HSE06 gives the (11-20) surface of In5N2PAs2 (space group #160) (3.9 Å thick film) a theoretical energy gap of 2.26 eV.
PBEsol+D3(BJ) predicts that the (001) surface of KSbF6 (space group Fm-3m) (4.5 Å film) has a theoretical energy gap of 4.89 eV.
HSE06 gives LuMnRuSi2 (space group I-4m2) a theoretical energy gap of 0.00 eV.
LDA gives the (11-20) surface of InAlAsSb (space group #160) (6.5 Å thick film) a theoretical energy gap of 0.31 eV.